Computed values

Interstitial Pd in alpha-Al2O3 (R-3c) (in the growth that favours it most, with chemical potentials relative to the elements of 0 eV for Pd) was studied in r2SCAN with HSE06 band edges (remark: a lower state may be missing; not checked against measurements), where its formation energy in the +1 charge state with the Fermi level at the valence band maximum equals 5.44 eV, its formation energy in the 0 charge state with the Fermi level at the valence band maximum equals 9.70 eV, its formation energy in the -1 charge state with the Fermi level at the valence band maximum equals 16.94 eV, its formation energy in the -2 charge state with the Fermi level at the valence band maximum equals 23.71 eV and its formation energy with the Fermi level at midgap equals 9.49 eV.

Sb on In's site in wurtzite InN (P63mc) (with chemical potentials relative to the elements of -0.5 eV for Sb and 0 eV for In) was studied in r2SCAN with HSE06 band edges + a hydrogenic model with r2SCAN's band mass (remark: an unsure finite-size correction; not checked against measurements), where its formation energy in the +1 charge state with the Fermi level at the valence band maximum equals -0.47 eV and its formation energy in the 0 charge state with the Fermi level at the valence band maximum equals 0.21 eV.

Within r2SCAN with HSE06 band edges, copper substituting for tantalum in B-Ta$_{2}$O$_{5}$ (under the most favourable growth conditions for the dopant, Δμ_Cu = -0.47 eV and Δμ_Ta = -8.07 eV relative to the elemental phases) (remark: not checked against measurements) is found to have a formation energy in the +4 charge state with the Fermi level at the valence band maximum of 1.26 eV, a formation energy in the +3 charge state with the Fermi level at the valence band maximum of 1.67 eV, a formation energy in the +2 charge state with the Fermi level at the valence band maximum of 2.40 eV, a formation energy in the +1 charge state with the Fermi level at the valence band maximum of 3.07 eV, a formation energy in the 0 charge state with the Fermi level at the valence band maximum of 4.76 eV and a formation energy in the -1 charge state with the Fermi level at the valence band maximum of 5.93 eV.

Na on Si's site in beta-Si3N4 (P63/m) (in the growth that favours it most, with chemical potentials relative to the elements of -0.97 eV for Na and -1.6 eV for Si) was studied in r2SCAN with HSE06 band edges (remark: not converged with the cell's size; not checked against measurements), where its formation energy in the +2 charge state with the Fermi level at the valence band maximum equals 7.57 eV, its formation energy in the 0 charge state with the Fermi level at the valence band maximum equals 8.47 eV, its formation energy in the -1 charge state with the Fermi level at the valence band maximum equals 9.75 eV and its formation energy in the -2 charge state with the Fermi level at the valence band maximum equals 11.61 eV.

Within HSE06, Na on Si's site in 4H-SiC (P63mc) (on the 2a site with 4 C neighbours at a mean 1.88 Å, with the pure elements as reservoirs) (remark: not checked against measurements) is found to have a formation energy in the -3 charge state with the Fermi level at the valence band maximum of 12.96 eV.

Ge on Be's site in wurtzite BeO (P63mc) (with the pure elements as reservoirs) was studied in HSE06 (remark: not converged with the cell's size; not checked against measurements), where its formation energy in the -4 charge state with the Fermi level at the valence band maximum equals 40.16 eV.

Antimony substituting for zinc in ZnInGaO$_{4}$ (R3m) (under the most favourable growth conditions for the dopant, Δμ_Sb = 0 eV and Δμ_Zn = -0.92 eV relative to the elemental phases) was studied in r2SCAN with HSE06 band edges (remark: an unsure finite-size correction; not checked against measurements), where its formation energy in the +3 charge state with the Fermi level at the valence band maximum equals -5.64 eV and its formation energy with the Fermi level at midgap equals -1.10 eV.

Chlorine substituting for oxygen in tetragonal PbTiO$_{3}$ (P4mm) (on the 1b site with 1 Ti neighbours at a mean 1.76 Å, with chemical potentials relative to the elements of 0 eV for Cl and 0 eV for O) was studied in r2SCAN with HSE06 band edges (remark: not checked against measurements), where its formation energy in the +1 charge state with the Fermi level at the valence band maximum equals 0.30 eV and its formation energy with the Fermi level at midgap equals 1.83 eV.